Calculated properties

- HgAsP (space group R3m), (11-20) surface, 5.2 Å film: HISS+SOC ionisation energy 4.96 eV